Calculated properties

1. Sn2SiO6 in P2_12_12: r2SCAN meta-GGA magnetic moment 0.0 μB/atom
2. BaMgVF6 in P-31m: r2SCAN+U largest atomic moment 2.27 μB, magnetisation 0.00 T, lead of parallel spins over the best other order -40 meV per magnetic atom